- low-density non-crystalline InGaZnO$_4$ (mass density 5.53 g/cm³), O atom (bonded to 2 In, 1 Ga and 1 Zn at 1.91 to 2.30 Å), defect-free, quenched sample 5: LAK on r2SCAN geometries (remark: such values missed their lab check; a learned potential made the glass) ¹⁷O quadrupole coupling constant (C_Q) 2.47 MHz
- amorphous phase of In-Ga-Zn-O with 4:2:3 cation stoichiometry, O atom (bonded to 1 In and 2 Ga; 2.65 Å from the defect) at interstitial H (charge -1; as H on metal; nearest metals In at 1.8 Å, Ga at 2.3 Å, Ga at 2.7 Å, Zn at 2.8 Å and Zn at 3.0 Å): DFT (r2SCAN) (remark: such values missed their lab check; a learned potential made the glass; usually not the lowest form at this charge) ¹⁷O quadrupole coupling constant (C_Q) 6.54 MHz, asymmetry η$_Q$ of the quadrupole coupling tensor 0.20
- amorphous Ga2O3, O atom (bonded to 3 Ga; 3.55 Å from the defect) (the higher in coupling of 2 such) at interstitial H (charge +1; as a hydroxyl; nearest metals Ga at 2.4 Å, Ga at 2.5 Å, Ga at 2.6 Å, Ga at 2.6 Å and Ga at 2.7 Å): DFT (r2SCAN) (remark: such values missed their lab check; a learned potential made the glass) ¹⁷O quadrupole coupling constant (C_Q) 6.11 MHz, asymmetry η$_Q$ of the quadrupole coupling tensor 0.34
- amorphous phase of In-Ga-Zn-O with 2:2:1 cation stoichiometry, O atom (bonded to 2 In and 1 Ga; 3.93 Å from the defect) at interstitial H (charge +1; as a hydroxyl; nearest metals Ga at 2.3 Å, Ga at 2.4 Å, Ga at 2.6 Å, Zn at 2.7 Å and In at 2.7 Å): DFT (r2SCAN) (remark: such values missed their lab check; a learned potential made the glass) ¹⁷O quadrupole coupling constant (C_Q) 5.58 MHz, asymmetry η$_Q$ of the quadrupole coupling tensor 0.83